According to LAK on r²SCAN geometries, an O atom (bonded to 2 In and 2 Ga; 2.79 Å from the defect) at an O vacancy (charge 0; the missing O was bonded to 2 In and 1 Ga; nearest metals In at 1.7 Å, In at 2.1 Å, Ga at 2.4 Å, Ga at 3.1 Å and Ga at 3.4 Å) in amorphous InGaZnO4 (cooled at 270 K/ps) (remark: such values missed their lab check; a learned potential made the glass; the structure isn't a minimum in HSE06) has a NQCC C_Q for ¹⁷O of 1.96 MHz.